Compound & Case & Theory & Remark & Expansion (+) or contraction (−) of the 4–5 cation layer spacing relative to bulk (numbering starts at the face the polarization points toward) [%] & Expansion (+) or contraction (−) of the 5–6 cation layer spacing relative to bulk (numbering starts at the face the polarization points toward) [%] & Expansion (+) or contraction (−) of the 6–7 cation layer spacing relative to bulk (numbering starts at the face the polarization points toward) [%] \\
\hline
free-standing (101) slab of polar orthorhombic (Pca21) Hf0.5Zr0.5O2 with 8 cation layers & c as the polar axis, Hf layers alternating with Zr layers, 37 Å² surface cell with 3 H2O added to each side and 1 H⁺ removed from the positive side and placed on the negative side & r2SCAN+rVV10 & not checked against measurements & 0.4 & -0.5 & 0.5 \\